Compound; Space group; System; Method; Remark; Result
B2 TaW; -; Si in dilute solid solution; r²SCAN; it replaces W; "enthalpy of solution at saturation 1.17 eV; volume change of the host lattice -1.7 Å³ per solute atom"
B1 HfN; -; Pt in dilute solid solution; r²SCAN; it replaces N; "enthalpy of solution at saturation 4.76 eV; volume change of the host lattice 18.1 Å³ per solute atom"
orthorhombic Mo2C; -; dilute substitutional Ta on the Mo site; r²SCAN; -; "enthalpy of solution at saturation 0.10 eV; volume change of the host lattice 1.9 Å³ per solute atom"
TaW7; P4/mmm; Al in dilute solid solution; r²SCAN; it replaces Ta; "enthalpy of solution at saturation 0.57 eV; volume change of the host lattice -3.0 Å³ per solute atom"
TaW3; Fm-3m; dilute Al solute; r²SCAN; it replaces W; "enthalpy of solution at saturation 0.84 eV; volume change of the host lattice -0.3 Å³ per solute atom"
RuO2; P42/mnm; dilute Sr solute on Ru's site; r²SCAN; -; "enthalpy of solution at saturation 2.22 eV; volume change of the host lattice 15.0 Å³ per solute atom"
CaF2-type CoSi2; -; Al in dilute solid solution; r²SCAN; it replaces Si; "enthalpy of solution at saturation 0.30 eV; volume change of the host lattice 3.1 Å³ per solute atom"
Pd3S; Cmcm; Rh in dilute solid solution; r²SCAN; it replaces Pd; "enthalpy of solution at saturation 0.43 eV; volume change of the host lattice -1.4 Å³ per solute atom"
EuCo2As2; I4/mmm; Al in dilute solid solution; r²SCAN; it replaces As; "enthalpy of solution at saturation 1.40 eV; volume change of the host lattice 0.3 Å³ per solute atom"
Zr3CuO; Cmcm; Si in dilute solid solution; r²SCAN; it replaces Cu; "enthalpy of solution at saturation 0.22 eV; volume change of the host lattice 0.6 Å³ per solute atom"
CaZn2; P63/mmc; Mo in dilute solid solution; r²SCAN; it replaces Zn; "enthalpy of solution at saturation 1.61 eV; volume change of the host lattice 3.8 Å³ per solute atom; solute magnetic moment 1.6 Bohr magnetons"
Ti2Ag; I4/mmm; Al in dilute solid solution; r²SCAN; it replaces Ag; "enthalpy of solution at saturation 0.51 eV; volume change of the host lattice -1.0 Å³ per solute atom"